Calculated properties

Task: estimate the r²SCAN result for K1 Nb1 O6 Sb1 Sr1 (space group F-43m, no. 216).
Answer: volume 13.7 Å³/atom

Q: What does PET-OMAD-S (machine-learned potential) give for Ta5P6 (space group P63/mcm) (remark: without LO-TO splitting)?
A: The top optical phonon is 423 cm-1.